Computed values

Ta3V3RhNi (space group R3) was studied in MS-B86bl, where its DOS near E_F (about ±0.4 eV) equals 0.973 states/eV per atom and its mixing energy relative to V6RhNi and Ta6RhNi in the Pm-3 structure equals 18.05 meV/atom.
Within MACE-MPA-0 (machine-learned potential), a Sc2MoO6(001) slab (space group P4_2/mnm, #136) (9.3 Å film) is found to have a specific surface energy of 1.10 J/m2.
VW3Ir4 (space group Imm2) was studied in HSE06, where its atomic volume equals 14.6 Å³/atom.
A freestanding sheet of Hf2ZrS4Te2 (space group C2/m, #12) (1 layer) was studied in HSE12s+SOC, where its electron affinity χ equals 4.85 eV.